Calculated properties

Experiment gives InP (F-43m) a formation enthalpy of -88.7 kJ/mol, or -0.46 eV/atom (298 K).
Task: estimate the vdW-DF-cx result for InP (space group P4$_{2}$/mnm) (remark: doubtful: it includes the strain energy of another functional's geometry).
Answer: formation enthalpy -0.10 eV/atom

Q: What does HSE06 give for VAlF$_{5}$ (space group Immm)?
A: The formation enthalpy is -3.49 eV/atom.

Q: What does LDA give for MoCrP4 (space group Cm) (remark: doubtful: it includes the strain energy of another functional's geometry)?
A: The formation enthalpy is -0.55 eV/atom.

Task: estimate the rev-vdW-DF2 result for Zr$_{3}$Rh$_{2}$PdAl$_{3}$ (space group P-62m) (remark: doubtful: it includes the strain energy of another functional's geometry).
Answer: formation enthalpy -0.86 eV/atom

Task: estimate the PBEsol result for Ba$_{2}$Sn$_{2}$S$_{5}$O (space group I4/mmm).
Answer: formation enthalpy -1.20 eV/atom

Q: What does GAM give for Zr4Co (space group Ibam) (remark: doubtful: it includes the strain energy of another functional's geometry)?
A: The formation enthalpy is 0.01 eV/atom.

Task: estimate the r2SCAN result for Lu$_{6}$In$_{2}$S$_{11}$O (space group P1).
Answer: formation enthalpy -1.98 eV/atom

Task: estimate the rVV10 result for NbSe2IBr (space group P-1).
Answer: formation enthalpy -0.82 eV/atom

Task: estimate the HSE06 result for La$_{3}$NiInS$_{7}$ (space group P6$_{3}$) (remark: not the ground state; doubtful: it includes the strain energy of another functional's geometry).
Answer: formation enthalpy -1.80 eV/atom

Task: estimate the RPA@PBEsol result for Fe$_{3}$Ni$_{3}$Pd$_{2}$ (space group Cmmm) (remark: doubtful: it includes the strain energy of another functional's geometry).
Answer: formation enthalpy -0.10 eV/atom

Q: What does WC give for MnFe$_{6}$Pt$_{2}$Ni (space group P4mm) (remark: doubtful: it includes the strain energy of another functional's geometry)?
A: The formation enthalpy is -0.02 eV/atom.

Q: What does SCAN+rVV10 give for Ag$_{3}$PTe$_{2}$S$_{2}$ (space group Pc) (remark: doubtful: it includes the strain energy of another functional's geometry)?
A: The formation enthalpy is -0.09 eV/atom.

Task: estimate the HSE06 result for In$_{2}$Ga$_{2}$AlN$_{5}$ (space group Cm).
Answer: formation enthalpy -0.44 eV/atom

Task: estimate the WC result for Y2Sc3GaN6 (space group C2/m) (remark: doubtful: it includes the strain energy of another functional's geometry).
Answer: formation enthalpy -1.86 eV/atom

Task: estimate the r²SCAN+SOC result for Sc$_{4}$Pd$_{2}$AuGa (space group R-3m) (remark: doubtful: it includes the strain energy of another functional's geometry).
Answer: formation enthalpy -0.87 eV/atom

Task: estimate the r2SCAN result for Hf$_{5}$Co$_{4}$Zn (space group P4/mmm) (remark: doubtful).
Answer: formation enthalpy -0.38 eV/atom